Calculated properties

At the r2SCAN meta-GGA level, the CdTe(001)–Y interface shows an interfacial energy of -2.34 J/m2.

At the r2SCAN meta-GGA level, the InGaAs2(001)–Pb interface shows an interfacial energy of 0.484 J/m2.

According to r2SCAN meta-GGA, the InAlP2(001)–Cu interface has an interfacial energy of 1.07 J/m2.

At the r2SCAN meta-GGA level, the AlGaAs2(001)–Lu3Si5 interface shows an interfacial energy of 0.326 J/m2.

At the r2SCAN meta-GGA level, the GaAs(001)–Sr interface shows an interfacial energy of -2.94 J/m2.

At the r2SCAN meta-GGA level, the InGaP2(110)–Zr interface shows an interfacial energy of -2.04 J/m2.

According to r2SCAN meta-GGA, the AlAs(110)–GdSi interface has an interfacial energy of -0.622 J/m2.

At the r2SCAN meta-GGA level, the Si(111)–Sc3Si5 interface shows an interfacial energy of 0.625 J/m2.

According to r2SCAN meta-GGA, Li on In2AsP(001) has an interfacial energy of -2.61 J/m2.

According to r2SCAN meta-GGA, Ti5Si3 on GaP(001) has an interfacial energy of 0.264 J/m2.

At the r2SCAN meta-GGA level, the InAlP2(110)–K interface shows an interfacial energy of -0.0544 J/m2.

At the r2SCAN meta-GGA level, TaB2 on CdS(10-10) shows an interfacial energy of 0.304 J/m2.

At the r2SCAN meta-GGA level, the AlGaAs2(001)–Y interface shows an interfacial energy of -3.36 J/m2.

According to r2SCAN meta-GGA, the Ge(001)–Ti5Si3 interface has an interfacial energy of 0.829 J/m2.

At the r2SCAN meta-GGA level, HfSi on Si(001) shows an interfacial energy of 1.82 J/m2.

According to r2SCAN meta-GGA, the Si(111)–Lu3Si5 interface has an interfacial energy of 0.314 J/m2.